Zn2GaO2N [R3m] (temperature: 300) was studied in Boltzmann equation in r2SCAN, where its mean lattice thermal conductivity in r2SCAN at 300 K equals 43.4 W/(m K), its lattice thermal conductivity in its worst direction at 300 K by the Boltzmann equation in r2SCAN equals 33.79 W/(m K), its ratio of the best direction's lattice thermal conductivity to the worst's at 300 K by the Boltzmann equation in r2SCAN equals 1.43, its mean width of the phonons, as a share of their frequency, at 300 K by the Boltzmann equation in r2SCAN equals 0.78 % and its share of the lattice thermal conductivity that is tunnelling between modes at 300 K by the Boltzmann equation in r2SCAN equals 0.36 %.

WC [Fm-3m] was studied in r2SCAN, where its spin polarisation of the current, negative for the minority spin equals 0.00 %, its lowest plasma frequency of any direction equals 9.63 eV, its highest plasma frequency of any direction equals 9.63 eV, its resistivity times mean free path equals 4.7 10⁻¹⁶ Ω m², its resistivity times mean free path, along the best axis equals 4.7 10⁻¹⁶ Ω m² and its resistivity times mean free path, along the worst axis equals 4.7 10⁻¹⁶ Ω m².

Within r2SCAN, Sn3As2 [R-3m] is found to have a resistivity at 300 K of a square wire 8 nm wide in r2SCAN of 44.1 μΩ cm.

Os3GaAlSi3 [P-1] was studied in HSE06, where its calculated band gap equals 1.16 eV.

Hf4Ti2RhIr5Bi2Sb4 [P-4m2] was studied in r2SCAN, where its energy above competing phases equals 21 meV/atom and its cohesive energy equals 5.93 eV/atom.

Mn3CoB4 [Imm2] was studied in r2SCAN, where its density equals 6.69 g/cm³, its energy above competing phases equals 37 meV/atom, its cohesive energy equals 5.28 eV/atom and its states at Fermi level equals 0.32 per eV per atom.

Pd2AgHg [I4/mmm] was studied in PBEsol, where its phonon-limited resistivity at 300 K along the best direction equals 1.68 μΩ cm, its ratio of the highest to the lowest resistivity by direction equals 1.51, its phonon-limited resistivity at 77 K by Ziman's formula equals 0.41 μΩ cm, its rise of the phonon-limited resistivity with temperature at 300 K equals 0.349 % per K, its Drude lifetime of the electrons at 300 K equals 55.5 fs and its plasma energy in PBEsol equals 6.38 eV.

PdBi2 [I4/mcm] (spin-orbit: if heavy) was studied in Eliashberg theory (on r2SCAN's linear response, with PBEsol's spin-orbit correction), where its coherence length without defects in r2SCAN, with any correction for spin-orbit coupling equals 76 nm, its spread of the superconducting gap over the Fermi surface in r2SCAN, with any correction for spin-orbit coupling equals 36 % and its product of λ and the phonons' mean square energy in r2SCAN, with any correction for spin-orbit coupling equals 53 meV².

half-Heusler ZrPtPb was studied in r2SCAN, where its volume equals 22.5 Å³ per atom.

IrAsS3 [Pnma] was studied in HSE06+D3, where its calculated least direct gap equals 1.32 eV, its calculated band gap with spin-orbit coupling equals 1.25 eV, its density equals 6.90 g/cm³ and its energy above competing phases equals 112 meV/atom.

Within HSE06, BeB2CN4 [P-6] is found to have an energy of formation of -0.95 eV per atom.

Within r2SCAN, Mg3Sc4O8 [R-3m] is found to have a shear modulus of 102 GPa and a Young's modulus of 249 GPa.

Ti6Al2O [P-3m1] was studied in r2SCAN, where its root-mean-square Fermi velocity equals 1.41 10⁵ m/s, its plasma frequency along a equals 1.26 eV, its plasma frequency along b equals 1.26 eV and its plasma frequency along c equals 1.86 eV.

Within DD-r2SCANH with spin-orbit coupling, Na2BiAsS4 [P1] is found to have a calculated band gap of 1.22 eV.

Within PBEsol, NbV2 [Fd-3m] is found to have a net moment of 0.00 μB per atom.

Ta3Rh3Sb4 [I-43d] was studied in HSE06, where its calculated band gap equals 0.93 eV.